DFT results

r2SCAN+rVV10 predicts that a surface Al atom (bonded to 9 Al, and to F of the adsorbate; 0.2 Å above the adsorbate-free surface's top heavy atom) beside reacted hexafluorobutadiene (split into 2 × F (on Al) and C4F4 (on Al)) on clean Al(111) (coverage 0.91 per nm²) (remark: other products may be lower) has a minimum bond distance r_min(Al–Al) of 2.73 Å, a max. Al-Al bond distance of 2.99 Å and a d(Al–F_ads) of 1.68 Å.